When one manganese atom on a suspended hexagonal BN single layer with one nitrogen monovacancy is calculated with rev-vdW-DF2 on r²SCAN+rVV10 geometries (remark: the same calculation in r2SCAN+rVV10 missed its lab check; the top is a crossing of two electronic states), the saddle-point energy for passing through, measured from the free-atom limit is -0.20 eV and the relative energy of the pass-through transition state (zero: adatom on pristine sheet) is -0.04 eV.
When neutral loss of C2H4 on electron ionization of gaseous HfF4(C2H4) (products: HfF4⁺ + C2H4 + 2 e⁻) is calculated with ωB97M-V//ωB97X-D3(BJ) (remark: not checked against measurements), the reaction threshold energy from thermochemistry at 0 K is 14.40 eV.
When the (013) twin boundary in monoclinic HfO2 is calculated with GGA-PBEsol (remark: not checked against measurements; a lower structure may exist; may depend on the cell's size), the grain-boundary energy, γGB is 1.305 J/m².
When wurtzite GaN with Zn on 16.7% of the cation sites and Si on 16.7% of the cation sites ((0001) film at -2% biaxial strain, one quasi-random Ga32Zn8Si8N48 cell) is calculated with r²SCAN+rVV10 (remark: not checked against measurements), the ε⊥^S (static, E ⊥ c) is 9.37 and the clamped static relative permittivity along the c axis is 10.67.
We ran ωB97M-V//ωB97X-D3(BJ) on the gas-phase dissociation MoCp2(OH)⁻ → MoCp(OH)⁻ + Cp (remark: not checked against measurements) and found that its dissociation energy D_0 is 3.57 eV.
We ran r²SCAN+rVV10 on an inhibitor layer of isopropanol (bound by iPrOH + OH* → C3H7O* + H2O) on a-Al2O3 with a surface OH coverage of 7.2 per nm² (supercell area 1.11 nm², surface density 0.9 molecules per nm²) (remark: one patch of a glass that a learned potential made; the slab has a lower form) and found that its top of the occupied states of the slab on the absolute (vacuum) energy scale is -6.60 eV and its lowest unoccupied level of the slab relative to vacuum is -1.97 eV.
We ran optB88-vdW//rev-vdW-DF2 on HI on Ni-terminated δ-Ni2Si(100), axes b < a < c (remark: the same calculation in rev-vdW-DF2 missed its lab check on binding energies) and found that its harmonic Gibbs free energy of adsorption at 10 Pa and 200 °C is 0.29 eV, its harmonic Gibbs free energy of adsorption at 10 Pa and 300 °C is 0.50 eV and its harmonic Gibbs free energy of adsorption at 10 Pa and 400 °C is 0.71 eV.
We ran rev-vdW-DF2 on solid C8H22Cl2Ge3N2 (SMILES [CH3][Ge]([CH3])([CH3])[N]1CC[N]([Ge]([CH3])([CH3])[CH3])[Ge]1([Cl])[Cl]) (molecular crystal, space group Pbcn, 4 formula units per primitive cell, hypothetical packing copied from the Si analogue) and found that its mean r(Ge–Cl) is 2.193 Å, its mean r(Ge–N) is 1.843 Å, its mean r(Ge–C) is 1.957 Å, its minimum intermolecular Ge–H distance is 3.27 Å, its minimum intermolecular N–H distance is 2.73 Å and its minimum intermolecular Cl–H distance is 2.90 Å.
We ran r²SCAN+rVV10 on a freestanding (010)-oriented ZrO2 thin film 6 cation layers thick, cut from the ferroelectric orthorhombic Pca2_1 phase (polar c axis, coverage of 1 NH3 per 27 Å² on each face) (remark: not checked against measurements; sensitive to the arrangement of H) and found that its vacuum-level difference ΔE_vac between the two sides (absolute value) is 0.00 eV and its ΔIP vs. bare film (bulk VBM reference, mean of both surfaces) is -1.98 eV.
When the etch step (*Ge)2(*GeF)SiF + H(g) → (*Ge)(*GeF)SiHF + *Ge• (H• breaking the Si-Ge back bond, from the Si side) on dimerized Si0.5Ge0.5(100)-(2×1) with all dimer atoms singly capped by fluorine (at a site with one Si that starts bonded to F at 1.59, Ge at 2.38, Ge at 2.38 and Ge at 2.46 Å, whose 2.38 Å bond breaks, 1.22 nm² cell) is calculated with r²SCAN+rVV10 (remark: one random arrangement of the alloy), the zero-point energy difference, product minus isolated reactants is 0.20 eV.
We ran RPBE//rev-vdW-DF2 on the reaction Ru(tmm)(CO)3* → Ru(tmm)(CO)2* + CO* on Ru/Si-terminated CsCl-type RuSi(110) (tmm: trimethylenemethane) (remark: the saddle is mainly another motion than the bond's breaking) and found that its transition-state energy relative to the gas-phase reactant is 1.85 eV.
We ran CCSD(T)//ωB97X-D3(BJ) on gaseous GeEt (name: ethylgermanium) (remark: not checked against measurements) and found that its first vertical ionization energy is 6.99 eV, its IE_ad is 6.87 eV, its vertical EA is 0.85 eV, its AEA is 0.89 eV and its anion vertical detachment energy is 0.93 eV.
When an In atom (bonded to 6 O; 2.56 Å from the defect) at interstitial H (charge -1; as a hydroxyl; nearest metals In at 2.6 Å, In at 2.7 Å, In at 2.9 Å, Ga at 3.1 Å and In at 3.3 Å) in amorphous InGaZnO4 of low density (5.53 g/cm³) is calculated with r²SCAN (remark: not checked against measurements; a learned potential made the glass; metals trap two of the electrons, and in HSE06 such forms are almost never as stable as charge +1; without the cell's charged background, about 0.2 eV higher per unit of positive charge; with the core hole its sign may differ), the initial-state indium 1s core-electron binding energy minus its mean value in the film without defects is -0.32 eV and the ΔEB(In 1s, initial state) with respect to the same site in the defect-free cell is -0.24 eV.
When the ionizing electron–molecule collision e + As(SiH3) → SiH3 + As⁺ + 2e in the gas phase is calculated with ωB97M-V//ωB97X-D3(BJ) (remark: not checked against measurements; an atom's spin-orbit lowering may be too small), the reaction threshold energy from thermochemistry at 0 K is 12.09 eV.
We ran LDA on Pca2₁ Hf0.5Zr0.5O2 with 6.25% Sc on cation sites, compensated by vacancies on 1.56% of O sites ((001) thin film under +2% biaxial strain, one quasirandom Hf15Zr15Sc2O63 supercell) (remark: not checked against measurements) and found that its mean static k value at fixed strain is 24.5, its film k value (static, out-of-plane, fixed strain) is 24.9, its ε∞ (mean) is 5.28, its static relative permittivity εr along the long axis a at constant strain is 21.4, its ε22(0), electronic plus ionic, at fixed strain is 27.2 and its static dielectric tensor component ε33 at fixed strain, with 3 along the polar axis c is 24.9.
We ran PBEsol on r²SCAN+rVV10 geometries on rutile TiO2 with 7 Sn for Ti in 8 formula units (one quasi-random cell, stress-free, space group Immm, the ideal rutile cell's axes a ≤ b) (remark: not checked against measurements) and found that its mean Z*aa(Sn) is 4.22 e, its average Sn Born charge Z* parallel to b is 4.22 e, its ⟨Z*cc⟩ of Sn is 4.66 e, its mean Z*aa(Ti) is 5.56 e, its average Ti Born charge Z* parallel to b is 5.56 e and its ⟨Z*cc⟩ of Ti is 6.53 e.
We ran PBE0-D3(BJ)//ωB97X-D3(BJ) on the gas-phase dissociation SnH2Me2 → SnH2Me + CH3 (remark: not checked against measurements) and found that its bond dissociation energy (BDE) at 0 K is 2.86 eV.
We ran transition-state theory on HSE06-D3(BJ)//r²SCAN+rVV10 with a CCSD(T) cluster correction on the reaction Si3H8(g) → SiH(SiH3)2* + H* (dissociative adsorption) at the two atoms of one dimer (bare Si and bare Si) on otherwise H-passivated Si(001)-2×1 surface (2.36 nm² simulation cell) (remark: r2SCAN+rVV10 missed its lab check on barriers) and found that its log10 of the rate in s⁻¹ per unoccupied site for gas-phase reactant at 1 Torr crossing the barrier at 400 °C is 2.3, its log10 of the rate in s⁻¹ per unoccupied site for gas-phase reactant at 1 Torr crossing the barrier at 600 °C is 2.0, its log10 of the rate in s⁻¹ per unoccupied site for gas-phase reactant at 1 Torr crossing the barrier at 800 °C is 1.9, its log10 of the rate in s⁻¹ per unoccupied site for gas-phase reactant at 1 Torr crossing the barrier at 1000 °C is 1.8, its log10 k_ads→TS (k in s⁻¹) at 400 °C is 10.5 and its log10 k_ads→TS (k in s⁻¹) at 600 °C is 11.1.
When As on O's site in wurtzite ZnO in P63mc (charge +1, spin 1, about C1 symmetry, nucleus: As with 4 Zn at 2.35 to 2.47 Å, part of the defect and with the most spin) is calculated with r²SCAN on HSE06 geometries (remark: the isotropic part lacks core polarization; in a test radical the isotropic part was over 25% off the all-electron value), the isotropic part of the ⁷⁵As hyperfine interaction is -63.8 MHz and the axial hyperfine interaction parameter b for ⁷⁵As (where A∥ = a + 2b) is -102 MHz.
When the gas-phase protolysis MoOCl4 + (CH3)2NNH2 → MoO(CH3N(CH3)NH)Cl3 + HCl is calculated with ωB97X-D3(BJ), the entropy change of the reaction at 298 K and 1 bar is -39.2 J/(mol K) and the ΔZPE_rxn is -7.3 kJ/mol.
When the conversion of surface-bound cyclopentadienyl into surface-bound cyclo[CCHCHCHCH] and an adsorbed hydrogen atom on the Ni/Si-terminated (111) face of NiSi is calculated with harmonic transition-state theory on optB88-vdW//rev-vdW-DF2 (remark: the same calculation in rev-vdW-DF2 missed its lab check on barriers), the log10 of the forward rate coefficient in s⁻¹ at 200 °C is -2.8, the log10 of the forward rate coefficient in s⁻¹ at 300 °C is 0.1, the log10 of the forward rate coefficient in s⁻¹ at 400 °C is 2.1 and the log10 of the reverse rate constant in s⁻¹ at 300 °C, per site at unit coverages is 0.9.
When θ-CuAl2 (101)[010] STGB containing Mn substituted for Al (number of solute atoms per unit GB area = 1.08 nm⁻²) is calculated with RPBE (remark: not checked against measurements; a lower structure of the clean boundary exists), the ΔE_seg, most stable site, referenced to the like site in bulk CuAl2 (negative for binding) is -0.12 eV.
When the fragmentation of an isolated SnCl2(CO) molecule into SnCl2⁻ and CO upon electron attachment is calculated with B2GP-PLYP-D3(BJ)//ωB97X-D3(BJ) (remark: not checked against measurements), the reaction threshold energy from thermochemistry at 0 K is -1.36 eV.
When an ordered monolayer of the aminosilane C15H35NSi (O-H* + R-SiMe2(NMe2) → O-SiMe2R* + HNMe2, R = undecyl) on β-Si3N4(0001) surface with 6.0 OH/nm² and 6.0 NH/nm² (2 molecules per square nanometre, with 1 in the computational cell) is calculated with rev-vdW-DF2, the number of gauche torsions along the tails, Ng is 0 per cell, the mean number of surface anchoring bonds is 1 per molecule and the d(Si_mol–O_surf) is 1.68 Å.